At the DFT-r2SCAN level, Bi2MgHfO6 in R3 shows a one-dimensional r.m.s. amplitude of vibration of bismuth atoms at 0 K of 0.033 Å, a one-dimensional r.m.s. amplitude of vibration of magnesium atoms at 0 K of 0.050 Å, a one-dimensional r.m.s. amplitude of vibration of hafnium atoms at 0 K of 0.029 Å and a one-dimensional r.m.s. amplitude of vibration of oxygen atoms at 0 K of 0.058 Å.
According to DFT-r2SCAN, perovskite dysprosium orthogallate has a one-dimensional r.m.s. amplitude of vibration of dysprosium atoms at 0 K of 0.030 Å, a one-dimensional r.m.s. amplitude of vibration of gallium atoms at 0 K of 0.035 Å and a one-dimensional r.m.s. amplitude of vibration of oxygen atoms at 0 K of 0.053 Å.
At the DFT-r2SCAN level, BaCuO2(O2) in P-1 shows a one-dimensional r.m.s. amplitude of vibration of barium atoms at 0 K of 0.039 Å, a one-dimensional r.m.s. amplitude of vibration of copper atoms at 0 K of 0.042 Å and a one-dimensional r.m.s. amplitude of vibration of oxygen atoms at 0 K of 0.066 Å.
According to r2SCAN+U, FeInF$_{6}$ in P-31c, no. 163 has a one-dimensional r.m.s. amplitude of vibration of iron atoms at 0 K of 0.041 Å, a one-dimensional r.m.s. amplitude of vibration of indium atoms at 0 K of 0.036 Å and a one-dimensional r.m.s. amplitude of vibration of fluorine atoms at 0 K of 0.065 Å.